Computed values

ScIn₃N₄ (space group No. 8), (001)-plane biaxial strain: +2.4% by r²SCAN (remark: doubtful) → harmonic average of the effective mass of holes over crystal directions 0.397 m0
CaZnPI (space group No. 160) by GGA-PBE → electron band mass 0.51 m0